Calculated properties

When ZnIrGe (P4/nmm) is calculated with r2SCAN, the net spin moment is 0.0 μB per atom.